Computed values

formula & system & theory & remark & result \\
\hline
hydroxylated α-Al₂O₃ (0001) facet with bridge-bonded OH at a surface concentration of 15.3/nm² & surface O atom (bonded to 2 Al, and to N of the adsorbate; accepting an H bond from O; 0.1 Å below the adsorbate-free surface's top heavy atom) beside reacted NH (turned into NH2 (with H from the slab, on O)), θ = 0.73 nm⁻² & HSE06 ΔSCF on r²SCAN+rVV10 geometries & other products may be lower & O 1s core ionization energy (relative to the vacuum level of the surface with no adsorbate, calibrated using one experimental peak) 536.09 eV; O 1s CLS relative to the substrate component 1.93 eV \\
clean (110) surface of molybdenum & O atom (bonded to C, and to 2 Mo of the surface; one of 2 alike) of intact adsorbed tricarbonyl(1,3-cyclohexadiene)ruthenium, θ = 0.89 nm⁻² & r²SCAN ΔSCF on r²SCAN+rVV10 geometries & its lab check passed, but had no case like this & Fermi-referenced O 1s XPS binding energy calibrated to a single measured peak 531.33 eV \\